Computed values

Q: What does rVV10 give for a neutral Li interstitial in PbGe2Br6 (R-3m) (36-atom cell)?
A: The calculated HOMO-LUMO gap is 0.000 eV.

Q: What does DFT (r2SCAN) give for the (110) surface of Fe3AlSi2 (P4/mmm) (3.9 Å film)?
A: The WF is 4.59 eV.